Relaxed structures from a DFT study of these cases:
- C on O's site with added H near the interface of amorphous Al2O3 on amorphous InGa3Zn2O8
- C on O's site near the interface of amorphous Al2O3 on amorphous InGa3Zn2O8

They can include metastable forms and reference structures, such as a clean host or a free molecule. Learned potentials proposed many of the starting structures, and made any amorphous part.

A periodic cell (Al52CGa30HIn10O157Zn20, net moment 1 μB), relaxed in r2SCAN:
271
Lattice="11 0 0 0 11 0 0 0 25.3497" pbc="T T T"
Ga 8.354 3.913 0.229
O 7.865 9.386 0.204
O 0.276 9.906 0.275
In 2.502 3.898 0.443
Zn 7.576 0.344 0.722
Zn 3.606 0.663 0.681
O 5.588 7.19 0.695
Ga 9.576 9.092 0.92
Ga 5.53 5.235 0.957
Ga 3.429 7.34 0.998
O 8.943 5.468 1.147
O 5.783 3.195 1.2
O 3.672 5.467 1.152
O 1.506 7.728 1.19
In 10.979 6.19 1.257
O 8.961 2.821 1.606
O 2.982 2.273 1.664
Zn 10.904 2.856 1.7
O 3.278 10.081 1.71
O 0.347 0.977 1.77
Zn 1.421 9.706 1.907
O 8.968 10.557 2.122
O 6.256 0.35 2.167
O 0.791 4.445 2.3
O 9.845 7.797 2.312
Ga 6.017 2.093 2.613
O 5.991 5.507 2.792
Zn 8.283 6.395 2.76
O 3.917 7.802 2.776
O 7.236 7.994 3.072
Ga 10.263 0.37 3.17
Zn 8.685 3.659 3.285
Ga 5.607 7.28 3.345
Ga 2.798 1.991 3.446
Ga 3.826 9.841 3.436
In 7.264 10.008 3.461
O 0.352 9.819 3.6
O 4.619 2.533 3.848
O 0.905 6.696 3.836
O 7.252 2.456 3.938
Zn 4.744 4.572 3.889
Ga 10.675 8.061 3.956
O 2.836 0.32 4.116
Ga 1.238 4.79 4.064
O 9.973 1.874 4.263
O 8.704 5.238 4.302
Zn 2.75 7.118 4.29
O 5.394 9.733 4.379
O 1.729 2.93 4.563
O 3.075 5.204 4.665
O 8.654 10.68 4.904
O 2.919 8.886 5.02
Zn 1.579 10.326 5.133
Ga 8.279 1.518 5.207
O 5.156 7.193 5.168
Ga 5.456 2.444 5.548
O 5.865 4.254 5.609
O 9.99 7.97 5.63
O 0.482 4.681 5.804
Zn 10.665 2.893 5.856
Ga 4.585 8.817 5.956
O 6.612 1.118 6.075
In 7.783 4.977 6.2
Zn 4.76 5.828 6.409
O 8.711 2.857 6.511
In 2.408 3.837 6.514
Zn 10.7 6.3 6.57
O 4.014 2.407 6.717
In 9.097 9.562 6.681
O 0.506 10.255 6.686
O 4.495 10.413 6.972
O 7.054 9.14 7.173
Ga 6.277 10.787 7.341
O 0.911 2.434 7.425
O 9.158 5.718 7.516
O 1.279 7.013 7.475
Zn 1.465 0.558 7.74
O 6.277 5.966 7.663
O 3.599 5.062 7.754
O 4.161 7.999 7.76
Ga 0.81 8.708 7.773
O 8.821 0.236 8.073
Ga 4.411 1.87 8.423
In 7.993 2.194 8.496
O 10.073 8.829 8.504
Ga 3.811 9.744 8.642
O 6.095 1.119 8.683
Zn 2.825 6.668 8.697
In 6.134 7.802 8.732
O 3.101 0.706 8.872
Ga 5.394 4.801 8.944
O 1.986 9.497 8.894
Ga 0.304 2.7 9.177
O 7.069 3.963 9.152
Zn 8.706 5.08 9.245
O 9.601 3.196 9.593
O 4.45 3.253 9.634
O 5.42 9.639 9.607
O 0.215 0.848 9.713
Ga 9.574 10.869 9.762
O 1.502 3.936 9.86
Ga 9.444 7.889 9.944
O 4.792 6.256 9.992
O 7.7 7.385 9.995
Zn 1.888 0.022 10.349
Zn 6.29 0.131 10.516
O 8.19 0.93 10.589
O 9.832 6.183 10.578
O 1.955 6.907 10.579
Ga 3.019 3.322 10.75
O 9.799 9.441 11.02
In 0.637 5.39 11.202
O 2.937 9.759 11.31
O 2.433 1.736 11.501
In 9.169 2.464 11.699
Zn 7.863 6.337 11.72
Ga 4.465 6.34 11.801
Ga 2.144 8.24 11.85
O 5.341 0.808 12.046
O 3.509 4.615 12.023
O 10.795 3.667 12.179
O 7.845 4.262 12.199
H 5.694 4.4 12.282
O 6.108 6.907 12.422
Zn 3.73 0.002 12.54
O 10.374 1.028 12.843
Ga 1.14 1.458 12.808
C 6.447 3.851 12.813
O 3.478 7.452 12.942
Ga 9.872 9.093 12.868
O 8.552 7.786 13.016
O 0.641 8.324 13.025
Ga 6.246 1.95 13.141
O 0.847 5.649 13.343
O 2.039 0.024 13.533
Ga 6.796 8.242 13.539
O 8.147 2.102 13.731
Zn 3.311 3.918 13.71
O 6.673 10.026 13.761
Al 0.213 4.111 13.895
O 1.506 2.838 13.971
Al 7.974 4.049 14.031
Al 0.775 7.088 14.319
O 9.747 10.019 14.465
Ga 9.492 0.928 14.606
O 9.627 4.106 14.67
O 7.585 5.631 14.818
Al 3.792 7.508 14.763
O 5.6 1.485 14.945
O 4.204 5.689 14.961
O 5.788 7.61 15.069
O 3.453 9.303 15.082
Al 2.087 10.47 15.175
Al 6.531 10.918 15.239
O 2.157 6.897 15.347
O 10.402 7.294 15.375
Al 5.902 5.788 15.536
O 3.332 3.44 15.564
O 10.649 1.965 15.849
Al 1.544 2.54 15.843
O 0.928 4.333 15.829
Al 8.836 6.527 15.767
O 8.113 0.397 15.926
Al 2.615 5.22 15.914
O 2.368 0.986 16.032
Al 10.009 9.013 15.98
Al 4.878 2.694 16.105
O 8.317 8.23 16.107
O 0.745 9.68 16.052
O 5.933 4.111 16.341
Al 9.899 3.593 16.435
O 5.812 9.858 16.452
Al 6.625 8.233 16.719
Al 4.163 9.377 16.727
O 8.198 2.906 16.952
O 9.085 5.213 16.968
O 4.198 7.683 17.082
O 6.742 6.362 17.155
Al 7.39 4.474 17.343
Al 8.072 1.236 17.482
O 4.461 1.953 17.613
O 2.992 10.226 17.611
O 2.699 5.341 17.652
O 1.68 2.611 17.774
Al 1.246 9.652 17.781
Al 2.816 1.055 17.902
O 10.299 9.148 18.098
O 10.459 3.497 18.205
Al 2.995 7.027 18.184
O 6.655 0.635 18.333
O 1.52 7.99 18.251
Al 1.321 4.374 18.392
O 6.933 8.56 18.444
O 9.491 0.85 18.471
Al 0.057 1.83 18.546
O 1.029 0.249 18.576
O 0.232 5.763 18.584
Al 7.342 6.862 18.923
Al 9.566 5.101 18.958
Al 10.865 7.467 18.962
O 7.609 4.805 19.074
O 9.095 6.905 19.082
Al 5.265 1.581 19.196
Al 9.567 10.278 19.339
Al 6.483 10.074 19.39
O 3.529 0.975 19.637
O 4.822 9.376 19.644
O 3.56 6.827 19.818
O 6.076 2.931 20.122
O 1.985 4.277 20.103
O 6.058 6.464 20.085
O 8.074 10.104 20.215
O 0.592 1.927 20.252
Al 1.098 0.177 20.483
Al 6.245 4.722 20.528
O 5.817 0.481 20.617
O 2.22 9.78 20.581
O 9.893 4.728 20.672
O 0.299 7.521 20.68
Al 5.008 7.859 20.65
Al 3.902 10.514 20.671
O 10.552 10.349 20.765
Al 3.046 5.524 20.862
Al 1.402 3.054 21.274
O 4.471 4.607 21.387
Al 6.672 1.833 21.488
Al 1.838 8.185 21.545
Al 0.143 5.856 21.555
O 6.363 8.62 21.587
O 3.692 8.24 21.896
Al 7.718 9.601 21.888
O 8.353 2.365 21.965
O 7.284 4.899 22.027
O 1.898 6.277 21.959
Al 8.972 4.239 22.148
O 1.11 0.431 22.274
O 2.782 2.465 22.261
O 0.494 4 22.411
O 4.018 10.961 22.477
Al 10.725 10.203 22.597
Al 4.225 3.41 22.673
O 9.201 9.075 22.712
O 7.202 0.127 22.839
O 5.717 2.479 22.842
O 9.856 6.054 22.762
O 0.919 8.859 23.037
Al 2.581 0.839 23.057
Al 6.654 5.78 23.443
O 5.08 6.402 23.385
Al 8.541 1.391 23.466
Al 4.29 7.92 23.495
Al 5.473 10.819 23.526
Al 9.319 7.492 23.552
O 10.036 0.495 23.871
O 9.32 3.775 23.942
O 7.65 7.129 24.039
Al 0.084 3.975 24.09
O 5.462 9.157 24.137
O 4.102 3.504 24.43
O 2.955 8.02 24.636
O 2.157 0.558 24.704
Al 5.758 2.611 24.772
O 6.688 4.592 24.821
Al 1.129 8.4 24.785
O 5.168 0.881 24.894
O 7.582 1.93 24.865
O 0.966 5.18 25.001
O 10.344 7.713 24.982
O 0.555 2.6 25.092
Al 6.65 8.211 25.072
Al 0.45 0.757 25.246

A periodic cell (Al52CGa30HIn10O157Zn20, charge +3), relaxed in r2SCAN:
271
Lattice="11 0 0 0 11 0 0 0 25.3497" pbc="T T T"
O 7.839 9.387 0.208
Ga 8.267 3.931 0.26
O 0.272 9.892 0.298
In 2.497 3.846 0.407
O 5.474 7.109 0.413
Zn 7.503 0.329 0.649
Zn 3.638 0.635 0.696
Ga 5.499 5.212 0.943
Ga 9.555 9.098 0.933
Ga 3.385 7.281 1.016
O 8.877 5.496 1.091
O 5.87 3.222 1.173
O 3.639 5.409 1.168
O 1.48 7.704 1.218
In 10.936 6.18 1.263
O 8.955 2.843 1.598
O 3.027 2.267 1.667
Zn 10.895 2.868 1.685
O 3.278 10.068 1.737
O 0.357 0.999 1.775
Zn 1.425 9.68 1.918
O 8.961 10.571 2.112
O 6.234 0.379 2.153
O 0.72 4.465 2.329
O 9.814 7.793 2.33
Ga 6.014 2.12 2.611
Zn 8.233 6.407 2.724
O 5.965 5.551 2.766
O 3.924 7.766 2.769
O 7.172 8.019 2.931
Ga 10.259 0.383 3.153
Zn 8.681 3.662 3.287
Ga 2.797 2.009 3.448
Ga 5.595 7.305 3.418
In 7.254 10.02 3.403
Ga 3.837 9.861 3.457
O 0.341 9.828 3.602
O 4.618 2.574 3.847
O 7.242 2.473 3.946
Zn 4.726 4.611 3.886
O 0.888 6.717 3.88
Ga 10.654 8.073 3.961
O 2.864 0.345 4.143
Ga 1.217 4.811 4.073
O 9.952 1.862 4.282
O 8.681 5.263 4.27
Zn 2.731 7.136 4.29
O 5.413 9.698 4.375
O 1.721 2.951 4.564
O 3.063 5.228 4.685
O 8.592 10.682 4.896
O 2.947 8.89 5.028
Zn 1.587 10.324 5.109
Ga 8.251 1.521 5.214
O 5.213 7.193 5.236
Ga 5.438 2.47 5.55
O 5.856 4.283 5.617
O 9.973 8.004 5.642
Zn 10.666 2.895 5.838
O 0.459 4.696 5.816
Ga 4.61 8.825 5.985
O 6.587 1.151 6.106
In 7.775 4.994 6.16
O 8.685 2.893 6.502
In 2.398 3.886 6.516
Zn 4.774 5.83 6.474
Zn 10.66 6.309 6.574
In 9.007 9.56 6.642
O 3.999 2.452 6.734
O 0.525 10.323 6.67
O 4.484 10.422 6.987
O 7.001 9.139 7.208
O 0.912 2.468 7.414
Ga 6.26 10.816 7.381
O 9.092 5.76 7.503
O 1.198 7.07 7.486
Zn 1.531 0.623 7.656
Ga 0.757 8.778 7.74
O 3.564 5.099 7.785
O 6.283 5.93 7.752
O 4.172 8.001 7.805
O 8.736 0.28 7.996
Ga 4.376 1.919 8.443
In 7.971 2.244 8.471
O 10.002 8.955 8.492
Zn 2.771 6.715 8.637
O 6.07 1.183 8.7
Ga 3.799 9.757 8.658
In 6.13 7.8 8.799
O 3.08 0.724 8.869
O 1.973 9.472 8.887
Ga 5.429 4.807 9.052
Ga 0.319 2.712 9.177
Zn 8.747 5.099 9.262
O 7.095 3.968 9.382
O 9.6 3.188 9.54
O 5.422 9.686 9.609
Ga 9.574 10.852 9.632
O 0.174 0.872 9.679
O 4.438 3.272 9.691
O 1.565 3.918 9.825
Ga 9.458 7.939 9.949
O 4.946 6.269 10.111
O 7.692 7.508 10.159
O 9.997 6.249 10.332
Zn 1.786 10.988 10.29
Zn 6.272 0.192 10.506
O 8.206 0.874 10.559
O 2.118 6.84 10.586
Ga 3.009 3.293 10.842
O 9.98 9.499 10.956
In 0.678 5.402 11.1
O 2.91 9.813 11.265
O 2.387 1.686 11.509
H 7.334 4.265 11.498
In 9.129 2.428 11.654
Ga 4.382 6.145 11.844
Ga 2.226 8.246 11.788
Zn 7.582 6.711 11.948
O 10.915 3.515 11.965
O 8.127 4.469 12.027
O 5.32 0.841 12.088
O 3.481 4.494 12.176
Zn 3.597 0.146 12.445
O 5.974 6.003 12.792
Ga 10.051 9.226 12.79
Ga 1.104 1.541 12.851
O 3.591 7.518 12.852
O 8.436 8.251 12.896
O 10.284 1.096 12.963
O 0.716 8.327 12.967
O 0.624 5.683 13.255
O 7.721 2.352 13.447
O 1.959 0.05 13.557
Ga 6.301 1.188 13.557
Al 0.165 4.058 13.634
Zn 4.31 3.932 13.814
Al 7.998 4.148 13.868
O 1.377 2.872 14.063
O 8.006 5.944 14.309
Al 0.774 7.086 14.273
Ga 7.421 8.872 14.271
O 6.894 10.57 14.268
O 9.666 3.922 14.508
O 9.834 9.984 14.471
Al 6.175 6.117 14.623
Al 3.844 7.603 14.644
Ga 9.782 0.863 14.769
O 5.854 7.901 14.828
C 6.034 3.856 14.883
O 4.381 5.809 14.938
O 5.401 1.239 15.241
O 2.23 6.865 15.2
O 3.49 9.338 15.166
Al 2.195 10.577 15.213
O 10.453 7.435 15.377
O 3.267 3.546 15.64
Al 8.867 6.66 15.684
O 2.678 1.154 15.922
Al 1.562 2.619 15.876
Al 2.773 5.268 15.891
Al 6.641 0.177 16.04
O 8.453 0.487 16.022
O 10.774 1.937 15.987
O 8.217 8.357 15.979
O 5.895 3.637 16.134
O 0.906 4.36 16.142
Al 10.134 9.098 16.052
O 0.823 9.842 16.088
Al 4.245 2.172 16.196
Al 10.078 3.768 16.337
O 6.737 6.178 16.494
O 8.341 3.135 16.678
O 9.202 5.366 16.805
Al 6.323 7.957 16.82
Al 4.165 9.424 16.828
O 5.864 9.776 16.752
Al 7.465 4.632 17.093
O 4.362 7.709 17.151
Al 8.397 1.574 17.401
O 2.809 5.404 17.645
O 6.745 1.129 17.672
O 2.981 10.32 17.659
Al 1.27 9.66 17.831
O 4.286 1.858 17.947
O 1.685 2.553 17.86
O 10.324 9.155 18.043
O 10.405 3.522 18.189
Al 1.36 4.408 18.241
O 1.597 7.978 18.221
Al 2.713 1.025 18.34
Al 3.112 7.038 18.27
O 6.825 8.189 18.506
O 0.926 0.242 18.581
O 9.475 0.97 18.6
Al 0.046 1.894 18.613
O 0.279 5.767 18.56
O 7.643 4.915 18.828
Al 9.62 5.095 18.895
Al 5.693 1.627 18.987
Al 10.93 7.443 18.979
O 9.175 6.909 19.122
Al 7.463 6.731 19.242
Al 9.6 10.332 19.318
O 4.646 9.157 19.725
Al 6.37 9.582 19.69
O 3.582 6.721 19.929
O 2.97 0.696 20.076
O 6.264 2.883 20.119
O 1.937 4.228 20.063
O 8.095 9.952 20.069
O 5.999 0.407 20.208
O 6.069 6.292 20.222
O 0.489 1.903 20.322
Al 1.145 0.161 20.504
O 1.928 9.493 20.518
O 9.823 4.728 20.636
Al 6.126 4.58 20.67
O 0.227 7.404 20.723
Al 3.591 10.114 20.805
O 10.495 10.403 20.798
Al 2.984 5.4 20.881
Al 4.96 7.606 20.902
Al 1.366 3.021 21.26
O 6.446 8.644 21.33
O 4.413 4.449 21.39
Al 6.762 1.626 21.49
Al 0.096 5.767 21.562
Al 1.699 8.065 21.606
Al 7.802 9.624 21.828
O 3.587 8.403 21.946
O 8.402 2.348 21.956
O 1.879 6.204 21.994
Al 8.953 4.198 22.1
O 7.266 4.829 22.058
O 1.146 0.298 22.305
O 2.682 2.456 22.344
O 0.425 3.979 22.382
O 4.021 10.937 22.449
O 7.07 0.088 22.615
Al 10.719 10.194 22.603
Al 4.198 3.257 22.667
O 9.195 9.068 22.74
O 5.699 2.348 22.774
O 9.821 5.958 22.822
O 5.142 6.628 22.835
Al 2.585 0.798 23.06
O 0.833 8.772 23.079
Al 6.605 5.83 23.372
Al 4.243 7.979 23.527
Al 5.471 10.85 23.476
Al 8.835 1.776 23.586
Al 9.321 7.462 23.556
O 10.094 0.561 23.917
O 9.329 3.602 23.954
O 7.615 7.156 23.97
Al 0.097 3.99 24.084
O 5.479 9.171 24.065
O 4.145 3.487 24.41
O 2.191 0.539 24.724
Al 5.778 2.586 24.735
O 6.633 4.633 24.742
O 2.919 7.961 24.653
O 7.575 1.937 24.832
Al 1.087 8.367 24.818
O 5.202 0.856 24.901
O 0.953 5.191 25.006
O 10.297 7.695 25.018
Al 6.642 8.227 25.031
O 0.615 2.618 25.09
Al 0.488 0.748 25.262

A periodic cell (Al52CGa30HIn10O157Zn20, charge +2, net moment 1 μB), relaxed in r2SCAN:
271
Lattice="11 0 0 0 11 0 0 0 25.3497" pbc="T T T"
O 7.878 9.372 0.211
Ga 8.339 3.923 0.292
O 0.306 9.913 0.3
In 2.542 3.888 0.432
Zn 7.545 0.308 0.654
Zn 3.642 0.656 0.703
O 5.59 7.186 0.651
Ga 9.597 9.097 0.934
Ga 5.551 5.235 0.951
Ga 3.459 7.337 1.022
O 8.965 5.488 1.121
O 5.851 3.196 1.195
O 3.696 5.459 1.164
O 1.536 7.73 1.212
In 0.008 6.198 1.266
O 9 2.833 1.634
O 3.033 2.281 1.679
Zn 10.945 2.886 1.709
O 3.312 10.089 1.75
O 0.395 1.009 1.775
Zn 1.462 9.68 1.927
O 8.994 10.555 2.134
O 6.279 0.347 2.153
O 0.804 4.475 2.33
O 9.868 7.792 2.325
Ga 6.039 2.084 2.612
O 6.016 5.517 2.787
Zn 8.302 6.397 2.753
O 3.952 7.807 2.798
Ga 10.305 0.38 3.141
O 7.253 8.001 3.068
Zn 8.694 3.637 3.323
Ga 5.634 7.281 3.372
In 7.292 10.015 3.45
Ga 2.822 2.002 3.458
Ga 3.867 9.868 3.477
O 0.371 9.824 3.604
O 4.65 2.538 3.857
Zn 4.762 4.575 3.873
O 0.942 6.725 3.885
O 7.26 2.417 3.969
Ga 10.689 8.069 3.97
O 2.854 0.339 4.147
Ga 1.277 4.821 4.085
O 9.996 1.84 4.275
O 8.719 5.237 4.294
Zn 2.786 7.148 4.332
O 5.437 9.796 4.423
O 1.756 2.95 4.576
O 3.116 5.224 4.678
O 8.608 10.665 4.972
O 2.975 8.915 5.058
Zn 1.591 10.318 5.128
Ga 8.313 1.506 5.234
O 5.205 7.237 5.197
Ga 5.5 2.466 5.552
O 5.902 4.278 5.599
O 9.996 7.982 5.639
Zn 10.718 2.893 5.832
O 0.522 4.69 5.83
Ga 4.645 8.861 6
O 6.676 1.216 6.223
In 7.804 5.009 6.197
Zn 4.791 5.844 6.394
O 8.776 2.874 6.496
In 2.434 3.849 6.538
Zn 10.734 6.313 6.587
O 4.054 2.433 6.728
In 9.084 9.536 6.712
O 0.52 10.284 6.685
O 4.556 10.45 7.034
O 7.056 9.138 7.259
O 0.932 2.411 7.42
O 1.324 7.06 7.43
Ga 6.336 10.815 7.414
O 9.172 5.742 7.5
Zn 1.562 0.569 7.671
O 3.621 5.098 7.737
O 6.292 5.991 7.666
O 4.206 8.052 7.814
Ga 0.822 8.736 7.769
O 8.755 0.229 8.124
Ga 4.439 1.888 8.435
In 7.973 2.225 8.431
O 10.088 8.831 8.503
Zn 2.86 6.72 8.67
Ga 3.848 9.78 8.699
O 6.097 1.12 8.785
In 6.146 7.786 8.814
O 3.119 0.733 8.878
Ga 5.401 4.821 8.931
O 2.003 9.544 8.874
O 7.082 3.977 9.125
Ga 0.308 2.697 9.17
Zn 8.725 5.126 9.248
O 9.588 3.188 9.537
O 4.451 3.287 9.624
O 5.431 9.641 9.737
O 0.142 0.878 9.78
O 1.546 3.928 9.756
Ga 9.521 10.902 9.811
Ga 9.492 7.854 9.941
O 4.815 6.262 9.991
O 7.756 7.278 10.018
Zn 1.818 0.034 10.293
O 10.012 6.169 10.445
O 2.003 7.028 10.518
Zn 6.4 0.06 10.578
O 8.149 0.948 10.67
Ga 3.03 3.356 10.77
O 9.722 9.443 11.009
In 0.805 5.405 11.142
O 2.948 9.862 11.295
O 2.358 1.735 11.445
In 9.107 2.616 11.622
Ga 4.354 6.323 11.789
Zn 7.795 6.266 11.764
Ga 2.144 8.334 11.822
H 5.712 3.213 11.947
O 3.2 4.785 11.98
O 0.003 3.505 12.065
O 8.025 4.362 12.199
O 5.177 1.257 12.325
O 6.022 6.846 12.433
Zn 3.479 0.226 12.508
C 4.942 2.654 12.487
Ga 0.947 1.622 12.696
O 10.17 1.161 12.879
O 3.449 7.537 12.91
Ga 9.801 9.098 12.858
O 8.457 7.807 13.036
O 0.603 8.393 12.96
O 0.65 5.707 13.238
O 6.58 10.147 13.156
Ga 6.678 8.308 13.421
O 1.805 0.12 13.496
Zn 3.509 3.493 13.557
Ga 6.475 0.887 13.679
O 7.851 2.147 13.767
Al 0.258 4.114 13.798
Al 8.036 4.008 13.908
O 1.542 2.845 13.954
Al 0.715 7.122 14.223
O 9.663 10.059 14.436
O 9.662 4.036 14.537
Ga 9.501 0.962 14.659
Al 3.721 7.532 14.722
O 7.489 5.508 14.758
O 4.201 5.748 14.924
O 5.809 7.715 15.03
O 3.367 9.341 15.046
Al 1.993 10.519 15.119
O 2.089 6.875 15.243
O 5.564 1.388 15.276
O 10.339 7.363 15.258
Al 5.846 5.846 15.533
O 3.278 3.485 15.564
Al 8.779 6.579 15.634
Al 1.55 2.548 15.815
O 0.854 4.334 15.782
Al 2.604 5.217 15.808
O 10.651 1.966 15.858
Al 9.965 9.045 15.938
O 8.164 0.461 16.042
O 2.364 0.989 16.021
O 0.678 9.725 16.044
O 8.292 8.267 16.101
Al 4.782 2.793 16.181
Al 10.022 3.734 16.337
O 5.894 4.146 16.346
Al 6.418 0.377 16.444
O 5.735 9.826 16.569
Al 6.624 8.248 16.733
Al 4.061 9.349 16.694
O 8.312 3.058 16.777
O 9.134 5.327 16.853
O 4.114 7.65 16.996
O 6.736 6.389 17.095
Al 7.435 4.548 17.222
Al 8.333 1.506 17.508
O 2.656 5.343 17.566
O 2.956 10.223 17.624
O 4.377 1.978 17.658
O 1.668 2.63 17.762
Al 1.198 9.67 17.776
Al 2.774 1.045 17.916
O 6.701 1.068 18.036
Al 2.938 7.007 18.142
O 10.288 9.19 18.137
O 10.464 3.55 18.173
O 1.489 8.007 18.241
Al 1.331 4.401 18.38
O 6.903 8.498 18.485
O 1.028 0.275 18.585
O 9.551 0.952 18.582
Al 0.113 1.897 18.569
O 0.252 5.792 18.613
Al 9.584 5.119 18.93
Al 7.339 6.795 18.922
O 7.63 4.8 18.981
Al 10.842 7.494 18.98
O 9.088 6.904 19.084
Al 5.265 1.604 19.199
Al 9.587 10.33 19.367
O 4.697 9.253 19.633
O 3.501 0.959 19.662
O 3.526 6.757 19.773
Al 6.432 9.703 19.752
O 1.995 4.252 20.087
O 6.041 6.395 20.083
O 6.11 2.872 20.188
O 8.106 10.132 20.217
O 0.609 1.942 20.273
O 5.875 0.392 20.415
Al 1.097 0.191 20.496
Al 6.233 4.656 20.545
Al 4.908 7.736 20.621
O 2.169 9.75 20.591
Al 3.838 10.461 20.622
O 9.894 4.748 20.651
O 0.256 7.53 20.713
O 10.55 10.383 20.808
Al 3.031 5.485 20.859
Al 1.434 3.05 21.287
O 6.417 8.685 21.337
O 4.469 4.582 21.384
Al 6.738 1.68 21.534
Al 0.13 5.851 21.545
Al 1.802 8.175 21.56
O 1.88 6.258 21.943
O 3.675 8.186 21.897
Al 7.776 9.637 21.919
O 8.408 2.373 21.956
O 7.307 4.886 22.017
Al 8.989 4.232 22.099
O 1.137 0.443 22.287
O 2.802 2.472 22.288
O 0.483 3.984 22.401
O 4.036 10.951 22.419
Al 10.748 10.24 22.629
O 7.088 0.118 22.712
Al 4.267 3.384 22.672
O 5.744 2.434 22.838
O 9.864 5.987 22.816
O 9.224 9.091 22.761
Al 2.617 0.834 23.053
O 0.926 8.867 23.061
O 5.117 6.402 23.311
Al 6.684 5.774 23.427
Al 4.284 7.888 23.499
Al 5.467 10.811 23.496
Al 8.829 1.779 23.588
Al 9.355 7.479 23.565
O 10.109 0.574 23.92
O 9.358 3.614 23.952
O 7.665 7.146 23.994
O 5.504 9.124 24.047
Al 0.133 3.993 24.091
O 4.157 3.5 24.434
O 2.211 0.55 24.708
O 2.976 8.017 24.656
Al 5.79 2.575 24.76
O 6.732 4.612 24.817
Al 1.151 8.407 24.805
O 5.199 0.844 24.898
O 7.606 1.933 24.87
O 0.994 5.199 25.006
O 10.367 7.714 24.999
Al 6.666 8.207 25.047
O 0.634 2.628 25.106
Al 0.515 0.769 25.268
